* In8SbAs7 (F-43m): r²SCAN+rVV10 crystallographic density D_x 5.62 g/cm³, decomposition energy ΔE_d (compound minus competing phases) 12 meV/atom, cohesive energy 3.17 eV per atom, D(E_F) 0.00 per eV per atom